Simulation summary

At the SCC-DFTB (tight binding) level, neutral interstitial O in carbon (C) (I4<sub>1</sub>/amd) (32-atom supercell at -1% (001) epitaxial strain) shows a calculated widest gap in the density of states around E<sub>F</sub> of 6.418 eV and a calculated energy gap between occupied and unoccupied states of 6.418 eV. In the lab, undoped C (diamond, Fd-3m) shows a band gap of 5.4 eV (0 K).
At the PET-OMat-S+D3(BJ) (machine-learned potential) level, Cd3HgSTe2Se (Cm) shows a mean atomic volume of 30.7 A^3/atom.
According to PBEsol, a film, in (110) orientation, of calcium (Ca) (thickness t ≈ 14 Å) has a workfunction of 2.83 eV.
At the PBEsol level, ordered PdSe<sub>0.25</sub>S<sub>1.75</sub> (R3) (remark: doubtful: it includes the strain energy of another functional's geometry) shows an enthalpy of formation of -0.34 eV per atom.